Simulation summary

compound & symmetry & theory & result \\
\hline
YbCu2 & Imma, no. 74 & r2SCAN meta-GGA & elastic constant (C11) 132 GPa; elastic constant (C12) 48.9 GPa; elastic constant (C13) 74.0 GPa; elastic constant (C22) 111 GPa; elastic constant (C23) 49.4 GPa; elastic constant (C33) 124 GPa \\
La2Rh4ZnGa3 & P-4m2, no. 115 & r2SCAN meta-GGA & elastic constant (C11) 176 GPa; elastic constant (C12) 85.6 GPa; elastic constant (C13) 107 GPa; elastic constant (C33) 169 GPa; elastic constant (C44) 23.8 GPa; elastic constant (C66) 35.6 GPa \\
DyZnPO & R-3m, no. 166 & r2SCAN meta-GGA & elastic constant (C11) 209 GPa; elastic constant (C12) 78.7 GPa; elastic constant (C13) 57.7 GPa; elastic constant (C33) 199 GPa; elastic constant (C44) 56.6 GPa; elastic constant (C14) -4.6 GPa \\
Ba(PF6)F & P-1, no. 2 & r2SCAN meta-GGA & elastic constant (C24) -4.7 GPa; elastic constant (C25) -0.8 GPa; elastic constant (C26) 2.6 GPa; elastic constant (C34) -2.9 GPa; elastic constant (C35) -5.4 GPa; elastic constant (C36) 1.2 GPa \\